| Formula | Case | Method | Remark | Zinc-67 quadrupolar coupling C_Q [MHz] |
|---|---|---|---|---|
| indium zinc oxide (amorphous, 1 In per 1 Zn) | Zn atom (bonded to 4 O at 1.93 to 1.98 Å), quenched sample no. 4, free of defects | LAK on r2SCAN geometries | such values missed their lab check; a learned potential made the glass | 18.3 |
| InGaZnO4 in the amorphous phase | Zn atom (bonded to 4 O; 3.01 Å from the defect) at an O vacancy holding two H (charge 0; as one H on metal and a hydroxyl; the missing O was bonded to 3 In; nearest metals In at 2.0 Å, In at 2.1 Å, In at 2.3 Å, Zn at 3.0 Å and Zn at 3.2 Å) | HSE06 on r2SCAN geometries | such values missed their lab check; a learned potential made the glass; it may ionize in a larger cell; includes a lasting rearrangement of the glass | 30.0 |
| indium zinc oxide (amorphous, 1 In per 3 Zn) | Zn atom (bonded to 4 O; 3.73 Å from the defect) at an O vacancy (charge 0; the missing O was bonded to 1 In and 3 Zn; nearest metals In at 1.7 Å, Zn at 1.8 Å, Zn at 1.9 Å, Zn at 2.3 Å and Zn at 3.4 Å) | HSE06 on r2SCAN geometries | such values missed their lab check; a learned potential made the glass | 29.2 |
| amorphous oxide with a metal composition of In:Ga:Zn = 2:1:1 | Zn atom (bonded to 4 O at 1.92 to 2.04 Å), quenched sample no. 4, free of defects | LAK on r2SCAN geometries | such values missed their lab check; a learned potential made the glass | -19.5 |